zinc orthotellurate (space group #146) by HSE06@PBE => calculated VBM–CBM gap 3.06 eV
TiPtSi (space group #62), biaxially strained by +1.6% in the (001) plane by PBEsol => calculated VBM–CBM gap 0.00 eV
GaAl2P3 (space group P3m1) by LDA => calculated VBM–CBM gap 1.38 eV
trigonal selenium (space group #154) by r2SCAN+rVV10 => calculated VBM–CBM gap 1.06 eV; vs experimental value: band gap = 1.8 eV (grey (trigonal))
TlGaSSe (space group #187), +2% uniaxial strain parallel to [11-20] by LDA => calculated VBM–CBM gap 0.00 eV
Cd4SSeTe2 (space group #156), P3m1 atomic arrangement with 40% mixed pairs by HSE06 => calculated VBM–CBM gap 0.94 eV
Pb2SnTiO6 (space group #14), biaxially strained by -1.5% in the (001) plane by LDA => calculated VBM–CBM gap 1.38 eV
SrVSb2 (space group #139), biaxially strained by +0.5% in the (110) plane by PBEsol => calculated VBM–CBM gap 0.00 eV
wurtzite aluminum antimonide by LDA => calculated VBM–CBM gap 1.05 eV; vs experimental value: AlSb (F-43m): band gap = 1.6 eV (300 K)
ZnSn3O4 (space group P4mm) by r²SCAN => calculated VBM–CBM gap 1.49 eV
Sc2InGaO6 (space group #146) by r²SCAN => calculated VBM–CBM gap 3.72 eV
K2CdF2Br2 (space group P4/mmm) by LDA => calculated VBM–CBM gap 2.78 eV